{"formula": "perovskite SrTiO3 with 1 Sr for Ti and 1 O vacancy in 8 formula units", "case": "lowest arrangement found, stress-free, space group P1, pseudocubic axes a ≤ b ≤ c", "xc": "PBEsol", "remark": "the same calculation in PBEsol on the r2SCAN+rVV10 structure missed its lab check", "a-axis high-frequency permittivity ε∞": 5.31, "optical dielectric constant along the b axis": 5.29, "high-frequency relative permittivity parallel to the c axis": 5.24}
{"formula": "rutile-type TiO2 with 1 Al and 1 Ta substituted on the Ti sublattice per 8-formula-unit cell", "case": "space group Cm, lowest-energy configuration sampled, fully relaxed at zero pressure, a ≤ b in the parent rutile frame", "xc": "PBEsol on r2SCAN+rVV10 geometries", "remark": "this method missed its lab check", "a-axis high-frequency permittivity ε∞": 6.50, "optical dielectric constant along the b axis": 6.50, "high-frequency relative permittivity parallel to the c axis": 7.51}
{"formula": "rutile polymorph of TiO2", "case": "(110) film at -0.5% biaxial strain, space group Cmmm, the ideal rutile cell's axes a ≤ b", "xc": "LDA", "remark": "the same calculation in PBEsol on the r2SCAN+rVV10 structure missed its lab check", "a-axis high-frequency permittivity ε∞": 7.42, "optical dielectric constant along the b axis": 7.42, "high-frequency relative permittivity parallel to the c axis": 8.83}
{"formula": "rutile-based superlattice of TiO2 and GeO2 layered parallel to the (110) plane", "case": "1 and 1 cation planes in turn, stress-free, space group Pmmm, the ideal rutile cell's axes a ≤ b", "xc": "LDA", "remark": "the same calculation in PBEsol on the r2SCAN+rVV10 structure missed its lab check", "a-axis high-frequency permittivity ε∞": 5.67, "optical dielectric constant along the b axis": 5.67, "high-frequency relative permittivity parallel to the c axis": 6.74}
{"formula": "Sr-doped rock-salt MgO (1 Sr replacing Mg in 16 formula units)", "case": "stress-free, space group Im-3m, pseudocubic axes a ≤ b ≤ c", "xc": "PBEsol", "remark": "the same calculation in PBEsol on the r2SCAN+rVV10 structure missed its lab check", "a-axis high-frequency permittivity ε∞": 3.30, "optical dielectric constant along the b axis": 3.30, "high-frequency relative permittivity parallel to the c axis": 3.30}
{"formula": "anatase TiO2 co-doped with 1 Ta on Ti and 1 N on O sites per 8 formula units", "case": "lowest-energy configuration found, zero stress, space group Cm, ideal anatase axes with a ≤ b", "xc": "PBEsol", "remark": "the same calculation in PBEsol on the r2SCAN+rVV10 structure missed its lab check", "a-axis high-frequency permittivity ε∞": 6.71, "optical dielectric constant along the b axis": 7.32, "high-frequency relative permittivity parallel to the c axis": 6.36}
{"formula": "perovskite SrTiO3 with 3 Sr replaced by Ba in a supercell of 4 formula units", "case": "lowest arrangement found, (001) film clamped to the lattice of SrRuO3, space group P4mm, pseudocubic axes a ≤ b", "xc": "PBEsol", "remark": "the same calculation in PBEsol on the r2SCAN+rVV10 structure missed its lab check; for one orientation of the dopants", "a-axis high-frequency permittivity ε∞": 6.33, "optical dielectric constant along the b axis": 6.33, "high-frequency relative permittivity parallel to the c axis": 5.56}
{"formula": "perovskite CaZrO3", "case": "(110) film at +2% biaxial strain, space group Pnma, pseudocubic axes a ≤ b", "xc": "PBEsol on r2SCAN+rVV10 geometries", "remark": "this method missed its lab check", "a-axis high-frequency permittivity ε∞": 4.70, "optical dielectric constant along the b axis": 4.70, "high-frequency relative permittivity parallel to the c axis": 4.65}